First-principles data

At the HSE06+D3 level, a sheet of AlAsSiS (P3m1) (3 layers) (remark: doubtful) shows an electron affinity of 5.26 eV.
According to DFT (PBEsol), the (100) facet of orthorhombic gadolinium aluminate (t_film = 8.0 Å) has an electron affinity of 3.24 eV.
According to r²SCAN+D3(BJ), a tellurium-on-iodine substitution (Te_I) in a sheet of LaPtI (sublattice concentration 1/8) (remark: doubtful) has an electron affinity of 4.87 eV.
According to HISS, the (11-20) facet of RbMgRhCl6 (P312) (t_film = 12.5 Å) has an electron affinity of 5.03 eV.
According to r²SCAN+D3(BJ), a sheet of magnesium molybdate (C2/c) (1-layer) has an electron affinity of 4.73 eV.
According to rev-vdW-DF2, a sheet of ZrTeSe4 (C2/m) (2L) has an electron affinity of 4.81 eV.
According to DFT (PBEsol), the (100) surface of Al5PSb4 (I-4) (14.2 Å film) has an electron affinity of 4.43 eV.
According to rev-vdW-DF2, a sheet of TaVMo2O11 (R3m) (1-layer) (remark: doubtful) has an electron affinity of 7.54 eV.
At the hybrid DFT (HSE06) level, the (0001) facet of Ca3InN3 (P6_3/m) (t_film = 12.5 Å) shows an electron affinity of 2.85 eV.
At the hybrid DFT (HSE06) level, a neutral S vacancy (site 1 of 2) in a sheet of Sb2SSeTe (20-atom cell) shows an electron affinity of 4.24 eV.
At the r²SCAN+D3(BJ)+SOC level, the (11-20) facet of LiLuSTe (P3m1) (t_film = 8.2 Å) shows an electron affinity of 2.90 eV.
At the DFT (PBEsol) level, the (010) surface of Mg2TaN3 (C2/m) (9.2 Å film) shows an electron affinity of 4.08 eV.
At the hybrid DFT (HSE06) level, the (010) facet of ordered LiBr0.5I0.5 (Cm) (t_film = 8.6 Å) shows an electron affinity of 1.79 eV.
At the hybrid DFT (HSE06) level, the (10-10) facet of LiTl2TiCl6 (P-3m1) (t_film = 17.8 Å) shows an electron affinity of 3.22 eV.
At the GAM level, Co substituting for Rh in a sheet of RhAlCl6 (1 in 4) shows an electron affinity of 5.69 eV.
At the mBEEF level, the (11-20) surface of CdAlSbSe (R3m) (15.2 Å film) shows an electron affinity of 4.07 eV.
According to HSE12s, a sheet of WSSe (Pmma) (2 layers) has an electron affinity of 3.78 eV.
According to DFT (PBEsol), the (100) facet of Ag2ZnSiO4 (I-4) (t_film = 9.9 Å) has an electron affinity of 5.67 eV.
At the r²SCAN+D3(BJ) level, a sheet of HfZr2S3Se3 (remark: doubtful) shows an electron affinity of 5.12 eV.
According to HSE06+D3(BJ), a sheet of ordered GaSe0.5S0.5 (Pm) (2L) has an electron affinity of 3.55 eV.
At the GAM level, a sheet of Sb4S2SeTe3 (Cm) (1-layer) (remark: doubtful) shows an electron affinity of 4.90 eV.
According to HSEsol, a sheet of InGaS2Se (Cmc2_1) (3L) (remark: doubtful: the cell may not be fully relaxed) has an electron affinity of 4.50 eV.
At the r²SCAN+D3(BJ) level, a sheet of GaGeSe (R-3m) (2L) shows an electron affinity of 4.21 eV.
At the WC level, the (110) surface of SiN2 (Pa-3) (9.4 Å film) shows an electron affinity of 4.78 eV.
According to mTASK, a sheet of NbS2H (R3m) (2L) has an electron affinity of 3.86 eV.
According to hybrid DFT (HSE06), the (10-11) facet of PdTl2F6 (P-3m1) (t_film = 10.4 Å) has an electron affinity of 4.82 eV.
At the DFT (PBEsol) level, the (100) surface of LaBS3 (P21/m) (5.0 Å film) shows an electron affinity of 3.76 eV.
At the BLYP level, the (001) facet of lanthanum diarsenide (P2_1/c) (t_film = 20.3 Å) shows an electron affinity of 3.05 eV.
At the DFT (r2SCAN) level, a (11-20) film of rubidium hexafluororuthenate(V) (thickness ≈ 8 Å, Cl substituted for the outermost F) shows an electron affinity of 6.43 eV.
At the HSE12 level, the (110) facet of CaBiO2I (Cmcm) (t_film = 5.2 Å) shows an electron affinity of 1.52 eV.
According to DFT (r2SCAN), the (100) surface of FrRb4H5 (Immm) (6.4 Å film) has an electron affinity of 0.84 eV.
At the DFT (r2SCAN) level, the (11-20) surface of LiBaAlF6 (P312) (5.1 Å film) shows an electron affinity of 1.21 eV.